Calculated properties

When monoclinic Ag3 Ga1 Pd6 [P2₁/m] is calculated with r2SCAN, the plasma frequency is 3.96 eV, the root-mean-square Fermi velocity is 4.51 ×10⁵ m/s, the product of electrical resistivity ρ and carrier mean free path λ is 16.6 ×10⁻¹⁶ Ω m², the ħω_p,min is 3.66 eV, the ħω_p (max) is 4.23 eV and the product of resistivity and electron mean free path along the most favourable axis is 15.2 ×10⁻¹⁶ Ω m².
We ran r2SCAN on Sc2PdCuAl4 [Amm2] and found that its plasma frequency is 3.21 eV, its root-mean-square Fermi velocity is 4.68 ×10⁵ m/s, its product of electrical resistivity ρ and carrier mean free path λ is 24.8 ×10⁻¹⁶ Ω m², its ħω_p,min is 2.12 eV, its ħω_p (max) is 3.79 eV and its product of resistivity and electron mean free path along the most favourable axis is 17.7 ×10⁻¹⁶ Ω m².
When tetragonal In1 La2 Ni4 Sb3 [P4̄m2] is calculated with r2SCAN, the plasma frequency is 3.96 eV, the root-mean-square Fermi velocity is 4.92 ×10⁵ m/s, the product of electrical resistivity ρ and carrier mean free path λ is 16.5 ×10⁻¹⁶ Ω m², the ħω_p,min is 3.27 eV, the ħω_p (max) is 4.26 eV and the product of resistivity and electron mean free path along the most favourable axis is 14.2 ×10⁻¹⁶ Ω m².
We ran r2SCAN on rhombohedral As3 Ge1 Se4 Y8 [R3̄m] and found that its plasma frequency is 4.34 eV, its root-mean-square Fermi velocity is 7.85 ×10⁵ m/s, its product of electrical resistivity ρ and carrier mean free path λ is 21.1 ×10⁻¹⁶ Ω m², its ħω_p,min is 4.14 eV, its ħω_p (max) is 4.43 eV and its product of resistivity and electron mean free path along the most favourable axis is 20.6 ×10⁻¹⁶ Ω m².
We ran r2SCAN on orthorhombic Ba1 Cu4 Sr1 [Immm] and found that its plasma frequency is 4.08 eV, its root-mean-square Fermi velocity is 6.39 ×10⁵ m/s, its product of electrical resistivity ρ and carrier mean free path λ is 19.6 ×10⁻¹⁶ Ω m², its ħω_p,min is 3.54 eV, its ħω_p (max) is 4.42 eV and its product of resistivity and electron mean free path along the most favourable axis is 16.8 ×10⁻¹⁶ Ω m².
We ran r2SCAN on monoclinic Au3 Ca1 Ga3 [P2₁/m] and found that its plasma frequency is 4.20 eV, its root-mean-square Fermi velocity is 6.03 ×10⁵ m/s, its product of electrical resistivity ρ and carrier mean free path λ is 18.4 ×10⁻¹⁶ Ω m², its ħω_p,min is 3.21 eV, its ħω_p (max) is 5.28 eV and its product of resistivity and electron mean free path along the most favourable axis is 12.4 ×10⁻¹⁶ Ω m².
When Au2Zn8Ga [C2/m] is calculated with r2SCAN, the plasma frequency is 7.65 eV, the root-mean-square Fermi velocity is 11.3 ×10⁵ m/s, the product of electrical resistivity ρ and carrier mean free path λ is 9.93 ×10⁻¹⁶ Ω m², the ħω_p,min is 6.41 eV, the ħω_p (max) is 8.25 eV and the product of resistivity and electron mean free path along the most favourable axis is 8.74 ×10⁻¹⁶ Ω m².
When ZrRh2Al5 [I4/mmm] is calculated with r2SCAN, the plasma frequency is 3.50 eV, the root-mean-square Fermi velocity is 3.69 ×10⁵ m/s, the product of electrical resistivity ρ and carrier mean free path λ is 16.8 ×10⁻¹⁶ Ω m², the ħω_p,min is 2.47 eV, the ħω_p (max) is 3.91 eV and the product of resistivity and electron mean free path along the most favourable axis is 13.6 ×10⁻¹⁶ Ω m².
We ran r2SCAN on rhombohedral Al1 Ga1 Pd1 Sr1 [R3m] and found that its plasma frequency is 4.92 eV, its root-mean-square Fermi velocity is 6.50 ×10⁵ m/s, its product of electrical resistivity ρ and carrier mean free path λ is 15.1 ×10⁻¹⁶ Ω m², its ħω_p,min is 2.68 eV, its ħω_p (max) is 5.73 eV and its product of resistivity and electron mean free path along the most favourable axis is 11.8 ×10⁻¹⁶ Ω m².
When rhombohedral Ag1 F12 Hg6 [R3̄] is calculated with r2SCAN, the plasma frequency is 2.39 eV, the root-mean-square Fermi velocity is 6.76 ×10⁵ m/s, the product of electrical resistivity ρ and carrier mean free path λ is 59.6 ×10⁻¹⁶ Ω m², the ħω_p,min is 2.36 eV, the ħω_p (max) is 2.41 eV and the product of resistivity and electron mean free path along the most favourable axis is 59.4 ×10⁻¹⁶ Ω m².
When orthorhombic In5 La1 Rh2 [Immm] is calculated with r2SCAN, the plasma frequency is 4.19 eV, the root-mean-square Fermi velocity is 5.82 ×10⁵ m/s, the product of electrical resistivity ρ and carrier mean free path λ is 17.5 ×10⁻¹⁶ Ω m², the ħω_p,min is 3.46 eV, the ħω_p (max) is 4.60 eV and the product of resistivity and electron mean free path along the most favourable axis is 14.9 ×10⁻¹⁶ Ω m².
We ran r2SCAN on tetragonal Al2 Au2 Eu1 [P4/nmm] and found that its plasma frequency is 3.85 eV, its root-mean-square Fermi velocity is 4.38 ×10⁵ m/s, its product of electrical resistivity ρ and carrier mean free path λ is 15.4 ×10⁻¹⁶ Ω m², its ħω_p,min is 2.86 eV, its ħω_p (max) is 4.26 eV and its product of resistivity and electron mean free path along the most favourable axis is 12.9 ×10⁻¹⁶ Ω m².